Simulation summary

rhombohedral CaBiF6 (R-3, No. 148) by r²SCAN -> volume per atom 17.7 Å3/atom